Computed values

single F-for-O substitution in an amorphous oxide with cation composition In:Ga:Zn = 10:1:1, Fermi level at the conduction band minimum, against ½F2 and ½O2 by HISS (remark: a learned potential made the glass; not checked against measurements; some sites trap no further electrons) → SD of E_form over sites (charge state +1) 0.38 eV
glassy Hf2Si2O5N2, reaction Si-N + H2 → Si-H + H-N of one molecule with one Si-N bond, at one 1.71 Å bond picked for a low transition state, with the attacked Si bonded to 2 O and 2 N, and the leaving N to 1 Si and 3 Hf at angles of 84°, 123° and 134° to the bond by PBE0-D3(BJ) on r2SCAN+rVV10 geometries (remark: the same calculation in r2SCAN+rVV10 missed its lab check on reaction energies; a learned potential made the glass; other bonds change too; the search is unsure in glasses with a metal; the attacked bond doesn't fully break) → energy of the product minus that of the free molecule plus the empty glass 0.99 eV
the reaction SiH2Cl2* → SiH2Cl* + Cl* on Si-terminated CoSi2(111) precovered with 3.6 CO per nm², 1.12 nm² cell by harmonic transition-state theory on r2SCAN+rVV10//rev-vdW-DF2 (remark: the same calculation in rev-vdW-DF2 missed its lab check on clean surfaces' barriers) → log10 of the forward rate constant in s⁻¹ at 200 °C 2.3, log10 of the forward rate constant in s⁻¹ at 300 °C 4.0, log10 of the forward rate constant in s⁻¹ at 400 °C 5.2, log10(k_rev/s⁻¹) at 300 °C, per site at unit coverages 0.9, log10 of the reactive uptake coefficient at 300 °C, excluding site blocking by the layer -8.1
the product complex of the gas-phase protolysis MoHCp(CO)3 + CH3OH → MoH(CH3O)(CO)3 + CpH, singlet by ωB97M-V//ωB97X-D3(BJ) (remark: not checked against measurements) → enthalpy at 298 K with respect to the infinitely separated reactants 156.7 kJ mol⁻¹